Simulation summary

Formula & System & Method & Remark & Result \\
\hline
amorphous InGaZnO$_{4}$ (a-InGaZnO$_{4}$) & O atom (bonded to 2 In, 1 Ga and 1 Zn; 2.94 Å from the defect) at an O vacancy holding one H (charge +1; as H on metal; the missing O was bonded to 1 In and 2 Ga; nearest metals Ga at 1.9 Å, Ga at 2.1 Å, In at 2.3 Å, Zn at 2.8 Å and Zn at 3.1 Å) & DFT (r2SCAN) & such values missed their lab check; a learned potential made the glass; includes a lasting rearrangement of the glass & NQCC C_Q for ¹⁷O -1.80 MHz; quadrupolar asymmetry parameter η$_{Q}$ 0.59 \\
amorphous indium gallium zinc oxide with an atomic ratio of In:Ga:Zn = 1:3:2 & O atom (bonded to 1 In and 2 Ga at 1.84 to 2.24 Å), non-defective cell, melt-quench realization 5 & HSE06 on r2SCAN geometries & such values missed their lab check; a learned potential made the glass & NQCC C_Q for ¹⁷O 4.75 MHz \\
amorphous indium gallium zinc oxide with an atomic ratio of In:Ga:Zn = 3:1:1 & O atom (bonded to 3 In and 1 Zn; 2.79 Å from the defect) at an O vacancy (charge 0; the missing O was bonded to 3 In and 1 Ga; nearest metals Ga at 1.6 Å, In at 1.8 Å, In at 2.4 Å, In at 2.7 Å and In at 3.4 Å) & HSE06 on r2SCAN geometries & such values missed their lab check; a learned potential made the glass & NQCC C_Q for ¹⁷O -3.94 MHz \\
non-crystalline Ga-Zn oxide of metal composition Ga:Zn = 1:2 & O atom (bonded to 2 Ga and 2 Zn at 1.83 to 2.13 Å), non-defective cell, melt-quench realization 1 & r2SCAN with semicore states & such values missed their lab check; a learned potential made the glass & NQCC C_Q for ¹⁷O -2.62 MHz \\
amorphous In-Ga-Zn oxide (In:Ga:Zn = 2:1:1) & O atom (bonded to 1 In and 3 Zn; 3.12 Å from the defect) (the lower in coupling of 2 such) at interstitial H (charge -1; as H on metal; nearest metals Zn at 1.6 Å, In at 2.1 Å, Ga at 2.7 Å, Zn at 2.8 Å and In at 3.2 Å) & HSE06 on r2SCAN geometries & such values missed their lab check; a learned potential made the glass; usually not the lowest form at this charge & NQCC C_Q for ¹⁷O -2.73 MHz \\
amorphous In-Ga-Zn oxide (In:Ga:Zn = 3:1:2) & O atom (bonded to 3 In and 1 Zn; 2.60 Å from the defect) at interstitial H (charge -1; as H on metal; nearest metals In at 1.7 Å, Zn at 2.4 Å, Zn at 2.4 Å, Zn at 2.5 Å and In at 2.8 Å) & HSE06 on r2SCAN geometries & such values missed their lab check; a learned potential made the glass; usually not the lowest form at this charge & NQCC C_Q for ¹⁷O -1.32 MHz \\
amorphous indium gallium zinc oxide with an atomic ratio of In:Ga:Zn = 10:1:1 & O atom (bonded to 2 In and 2 Ga; 3.37 Å from the defect) at interstitial H (charge -1; as H on metal; nearest metals In at 1.8 Å, In at 2.7 Å, In at 2.7 Å, In at 3.1 Å and In at 3.1 Å) & HSE06 on r2SCAN geometries & such values missed their lab check; a learned potential made the glass; usually not the lowest form at this charge; the sign means little, as η is near 1 & NQCC C_Q for ¹⁷O -1.56 MHz \\
amorphous indium gallium zinc oxide with an atomic ratio of In:Ga:Zn = 1:3:6 & O atom (neighbours Ga at 1.86 Å (which has 4 O), Zn at 1.92 Å (3 O), Zn at 2.13 Å (4 O), In at 2.29 Å (6 O); 2.5 Å from the defect) at an O vacancy (charge +2; the missing O was bonded to 1 Ga and 3 Zn; nearest metals Zn at 2.2 Å, Ga at 2.5 Å, Zn at 2.6 Å, Zn at 2.7 Å and Zn at 3.4 Å) & DFT (r2SCAN) & such values missed their lab check; a learned potential made the glass & NQCC C_Q for ¹⁷O 2.92 MHz; quadrupolar asymmetry parameter η$_{Q}$ 0.52 \\
amorphous In-Ga-Zn oxide (In:Ga:Zn = 4:1:1) & O atom (bonded to 3 In; 3.80 Å from the defect) at an O vacancy holding two H (charge +2; as one H on metal and a hydroxyl; the missing O was bonded to 4 In; nearest metals In at 2.1 Å, In at 2.2 Å, In at 2.3 Å, In at 2.7 Å and In at 3.6 Å) & HSE06 on r2SCAN geometries & such values missed their lab check; a learned potential made the glass; includes a lasting rearrangement of the glass & NQCC C_Q for ¹⁷O 5.89 MHz \\
amorphous indium gallium zinc oxide with an atomic ratio of In:Ga:Zn = 2:1:2 & O atom (bonded to 1 In and 3 Zn at 1.95 to 2.12 Å), non-defective cell, melt-quench realization 4 & r2SCAN with semicore states & such values missed their lab check; a learned potential made the glass & NQCC C_Q for ¹⁷O 4.55 MHz \\
amorphous In-Ga-Zn oxide (In:Ga:Zn = 1:2:1) & O atom (bonded to 2 In and 1 Ga; 3.21 Å from the defect) at an O vacancy holding one H (charge +1; as H on metal; the missing O was bonded to 1 In, 2 Ga and 1 Zn; nearest metals Ga at 1.8 Å, In at 2.0 Å, Ga at 2.5 Å, Zn at 2.6 Å and Ga at 3.7 Å) & LAK on r2SCAN geometries & such values missed their lab check; a learned potential made the glass & NQCC C_Q for ¹⁷O 4.00 MHz \\
non-crystalline In-Zn oxide of metal composition In:Zn = 1:5 & O atom (bonded to 1 In and 3 Zn; 2.85 Å from the defect) at interstitial H (charge -1; as H on metal; nearest metals Zn at 1.6 Å, Zn at 1.9 Å, Zn at 2.4 Å, Zn at 2.4 Å and Zn at 2.9 Å) & LAK on r2SCAN geometries & such values missed their lab check; a learned potential made the glass; usually not the lowest form at this charge & NQCC C_Q for ¹⁷O -2.63 MHz \\